DFT results

According to SG4, monoclinic PbGeSi6 (Cm) has a computed band gap of 0.0 eV.

According to vdW-DF3-opt2, rhombohedral Ba4N2HBr (R-3m) (under biaxial strain of +1.5% in the (0001) plane, other dimensions fixed) has a computed band gap of 1.1 eV.

At the HSE06 hybrid DFT level, Zn2PbSeS3 (Cm) (on the lattice of Zn2SnSeS3) shows a computed band gap of 1.5 eV.

At the HSE06 hybrid DFT level, BeHg3S4 (P-43m) shows a computed band gap of 1.3 eV.

According to revM11, orthorhombic ordered BaSe0.25Te0.75 (Cmmm) (-1.6% isotropic strain within the (001) plane) has a computed band gap of 6.7 eV.

At the HSE06 hybrid DFT level, HfTiNi4 (F-43m) shows a computed band gap of 0.0 eV.

At the rev-vdW-DF2+SOC level, XA-type Mn2FeAl (remark: doubtful) shows a computed band gap of 0.0 eV.

At the r²SCANh level, SnSi2 (I41/amd) (-1.5% biaxial strain in the (001) plane) (remark: doubtful) shows a computed band gap of 0.7 eV.

According to DFT (PBEsol), delta-NbNi3 (uniaxially strained by -1% along [010]) has a computed band gap of 0.0 eV.

At the DFT-LDA level, triclinic ordered Zn0.5Cd0.5AlBr4 (P1) (lattice parameters set to ZnCdAl2Cl8 values) shows a computed band gap of 3.1 eV.

At the HISS+SOC level, rhombohedral ordered Cd0.8Zn0.2S0.8Se0.2 (R3m) (+3.6% isotropic strain within the (0001) plane) shows a computed band gap of 2.3 eV.

At the SG4 level, cubic MgLuScIn (F-43m) shows a computed band gap of 0.0 eV.